cubic Zn6TiO8 (Fm-3m, no. 225) by DFT-PBEsol -> minimum optical phonon frequency ω_min at the Γ point (imaginary modes negative) 61.08 cm⁻¹, average high-frequency dielectric constant 5.345, isotropically averaged refractive index n(λ → ∞) 2.312, birefringence n∥ − n⊥ relative to the optic axis 0.000
trigonal ordered Hg0.2Zn0.8Te (P3m1, no. 156) by DFT (LDA) -> theoretical min. direct gap 0.175 eV
delafossite CuInO2 (R-3m, no. 166), +0.5% uniaxial strain along [0001] by DFT (r2SCAN) -> cell parameter a 3.306 Å, unit-cell edge length c 17.47 Å, calculated density 6.338 g/cm3, mean distance to the closest neighbouring atom 1.928 Å, d_min(In–first shell) 2.188 Å, largest In–ligand distance in the first coordination shell 2.188 Å; vs experiment: unstrained CuInO2 (delafossite, R-3m): a = 3.292, c = 17.388 Å
Ti2Ru3Sb2 (R3m) by DFT (LDA) (remark: doubtful: it includes the strain energy of another functional's geometry) -> enthalpy of formation -0.57 eV per atom
HfVTi2N4 (Pmmm) by DFT-PBEsol -> enthalpy of formation -1.69 eV per atom
orthorhombic WNbMo6 (Amm2, no. 38) by DFT (r2SCAN) -> electronic density of states near the Fermi level (within about 0.2 eV) 0.532 states/eV per atom
InGaZnO4 (R3m), -1% biaxial strain in the (0001) plane by PET-OMat-S (machine-learned potential) -> κl,avg (300 K) 17.63 W/m-K, lattice contribution to the thermal conductivity normal to the c axis at 300 K 21.18 W/m-K, lattice thermal conductivity in the c direction at 300 K 10.52 W/m-K, direction-averaged lattice contribution to the thermal conductivity at 300 K with every element isotopically pure 18.07 W/m-K
tetragonal SrRuCoAs2 (I-4m2, no. 119) by BEEF-vdW -> electronic density of states near the Fermi level (within about 0.2 eV) 0.430 states/eV per atom